Computed values

[r²SCAN] SnCd2HgSe4 [I-4]: harmonic average of the effective mass of holes over crystal directions = 0.726 m_e, ΔE_mix vs. I-42m SnHg3Se4 and I-42m SnCd3Se4 = 2.824 meV atom⁻¹
[GGA-PBEsol] ordered Cd0.8Hg0.2Te [Cm]: harmonic average of the effective mass of holes over crystal directions = 0.082 m_e, isotropic shear modulus μ (Hill approximation) = 14.16 GPa, aggregate Young's modulus Y (VRH) = 38.15 GPa, ν_VRH = 0.347, isotropic aggregate VP = 3.108 km/s
[OFR2] HfSnPtSe6 [Cm]: harmonic average of the effective mass of holes over crystal directions = 0.476 m_e
[HSE] NaSrAs [F-43m] (remark: doubtful): harmonic average of the effective mass of holes over crystal directions = 3.906 m_e
[r²SCAN+D3(BJ)] LuSbI6 [C2]: harmonic average of the effective mass of holes over crystal directions = 1.014 m_e
[r²SCAN] Cd2Hg4SeS5 [P1] (remark: doubtful: the gap is so narrow that the bands may be inverted): harmonic average of the effective mass of holes over crystal directions = 0.088 m_e
[r²SCAN] OsRuP4 [P2/m]: harmonic average of the effective mass of holes over crystal directions = 0.376 m_e
[r²SCAN] Fr3Cu3Sb2 [R-3m]: harmonic average of the effective mass of holes over crystal directions = 0.808 m_e, isotropic shear modulus μ (Hill approximation) = 5.33 GPa, aggregate Young's modulus Y (VRH) = 14.56 GPa, elastic constant C11 = 26.41 GPa, elastic constant C12 = 11.17 GPa, elastic constant C13 = 13.18 GPa
[BEEF-vdW] Mo4S6TeSe [P1]: harmonic average of the effective mass of holes over crystal directions = 0.985 m_e
[r²SCAN+D3(BJ)-ATM] AgBiOSe [P4/nmm]: harmonic average of the effective mass of holes over crystal directions = 0.436 m_e
[rVV10] ReSTe [P-1]: harmonic average of the effective mass of holes over crystal directions = 0.694 m_e, isotropic shear modulus μ (Hill approximation) = 29.55 GPa, aggregate Young's modulus Y (VRH) = 74.29 GPa, ν_VRH = 0.257
[DFT-LDA] silver tetracyanoborate [P-43m] (remark: doubtful): harmonic average of the effective mass of holes over crystal directions = 3.304 m_e